With r2SCAN+rVV10, we obtain for a single Mo adatom on monolayer WS2 under 1.5% of biaxial tension (remark: functionals disagree on its spin) a d_min(adatom–S) at the saddle point of the lowest-energy hopping path of 2.68 Å, a perpendicular height at the transition state for the most favourable hop, referenced to the clean surface's highest atom of 2.15 Å, a Bader charge at the saddle point of the lowest-barrier hop of 0.41 e and an abs(μ_spin) on the adatom (Hirshfeld, easiest-hop saddle) of 5.07 Bohr magnetons.